First-principles data

crystal & case & method & remark & result \\
\hline
hydroxylated monoclinic HfO$_{2}$ (001) facet with 7.6 μ-OH groups per nm² & C atom (bonded to H, 2 C and Hf) of intact adsorbed HfCp(NMe2)3, coverage 0.95 × 10¹⁴ cm⁻² & r2SCAN on r2SCAN+rVV10 geometries & partly dissociated, with a bond stretched by over 18%; at best metastable, as a reacted form is lower & ground-state Bader charge of C -0.22 e; Bader charge on core-ionised C, counting the hole's positive charge -1.30 e; extra electrons in the adsorbate's Bader volumes with the core hole relative to the ground state (overestimate of charge transfer) 0.13 \\
wurtzite-phase Al$_{0.67}$Sc$_{0.33}$N (0001) layer between two grounded Ru (0001) contacts & 8 cation planes thick, ordered alloy with zigzag chains of the rarer cation, hcp Ru strained to fit the film, abrupt single-domain model, with 2/3 N added for each outermost cation at its top interface, polarized away from the top interface & r2SCAN+rVV10 & not checked against measurements & fraction of the bulk out-of-plane polarization retained at the center of the film 96 % \\
gas-phase dissociative electron attachment e⁻ + SiMe3(hfac) → SiMe2(hfac)⁻ + CH3 & hfac: hexafluoroacetylacetonato & B2GP-PLYP-D3(BJ)//ωB97X-D3(BJ) & not checked against measurements & 0 K thermochemical threshold energy -0.22 eV \\
amorphous 1:4:1 indium-gallium-zinc oxide & O atom (neighbours Ga at 1.86 Å (which has 4 O), Ga at 1.91 Å (5 O), In at 2.17 Å (5 O)), non-defective cell, melt-quench realization 3, spectrum broadened by 1 eV, photon energies calibrated using the experimental ZnO peak & r2SCAN with half a core hole & not checked against measurements; a learned potential made the glass & O K-edge absorption intensity at the top of peak 1 of 3 (as a cross section) 0.93 Mb; peak absorption cross section at the oxygen K edge (2nd peak out of 3) 1.02 Mb; peak absorption cross section σ$_{peak}$ at the oxygen K edge (3rd peak out of 3) 0.53 Mb \\
(110)-oriented MgF$_{2}$ surface & ligand transfer F* + SiCl4 → Cl* + SiFCl3, which hands Cl to a top Mg atom (originally bonded to 5 F), lateral cell area of 1.58 nm² & r2SCAN+rVV10 & the ligand ends on another atom & zero-point vibrational energy correction to the overall reaction energy, separated reactants to separated products 0.01 eV \\
β-Si$_{3}$N$_{4}$(0001) slab covered with 6.0 F/nm² and 6.0 NH/nm² & etch step (*N)SiF3 + H2O(g) → *NH + SiF3(OH)(g) (H2O breaking the last Si-N back bond; once the site has reacted with 2 HF), periodic slab with a lateral area of 1.50 nm² & HSE06-D3(BJ)//r2SCAN+rVV10 with a ωB97M-V cluster correction & not checked against measurements & binding energy of the reactant to the surface (negative if bound) -0.44 eV; ΣE(isolated products) − ΣE(isolated reactants) -0.42 eV; ΔE (separated reactants → adsorbed products) -0.71 eV; desorption energy of the gas-phase product 0.29 eV \\
amorphous InGaZnO4 of low density (5.24 g/cm³) & O atom (of a hydroxyl; neighbours Zn at 2.00 Å (which has 4 O), Zn at 2.06 Å (4 O), Zn at 2.11 Å (4 O); H at 0.987 Å; 0.99 Å from the defect) at interstitial H (charge +1; as a hydroxyl; nearest metals Zn at 2.4 Å, Zn at 2.4 Å, Zn at 2.7 Å, In at 2.8 Å and Ga at 2.9 Å), 1 eV broadening, energy scale calibrated to ZnO's measured peak & LAK with a full core hole on r2SCAN geometries & not checked against measurements; a learned potential made the glass; includes a lasting rearrangement of the glass & O K-edge absorption intensity at the top of peak 1 of 3 (as a cross section) 1.10 Mb; peak absorption cross section at the oxygen K edge (2nd peak out of 3) 1.24 Mb; peak absorption cross section σ$_{peak}$ at the oxygen K edge (3rd peak out of 3) 1.24 Mb \\
distorted cubic TaN(100) without adsorbates & W atom (bonded to 5 Cl, and to N and 2 Ta of the surface) of intact adsorbed WCl5, coverage 0.65 × 10¹⁴ cm⁻² & PBEsol ΔSCF on r2SCAN+rVV10 geometries & not checked against measurements; the thin slab distorts; the surface is metastable, as it has a lower form; the slab is probably too thin, so it may be 0.4 eV off; less sure for a transition metal in a compound & W 4f7/2 BE shift from W with 6 bonded F neighbors in WF$_{6}$ vapor (WF of the adsorbate-free surface added) -9.71 eV \\